- ThPoO4 in I41/a: r²SCAN ΔEf -2.58 eV/atom
- Li5Sc2TaO8 in C2, no. 5: HSE06 cell volume per atom 9.7 Å3/atom
- CsAgIBr in Cmcm, no. 63: HSE06 calculated electronic band gap 3.45 eV
- Sc2Ti2O7 in C2/m: r²SCAN ΔEf -3.54 eV/atom
- Zn(OH)2 in P-3m1: rev-vdW-DF2 total magnetic moment per atom 0.00 Bohr magnetons per atom
- LiBa2AgPo4 in P-4m2, no. 115: r²SCAN transparency bandwidth above the lowest plasmon energy 0.07 eV, hyperbolic bandwidth 1.40 eV, C* value in CIELAB colour space 16, CIELAB lightness 51, a* value -1, b* component in CIE L*a*b* color space -16
- Ag2In3Pb in Fmm2, no. 42: r²SCAN cell volume per atom 23.5 Å3/atom
- NbIn in P4/nmm: r²SCAN total magnetic moment per atom 0.00 Bohr magnetons per atom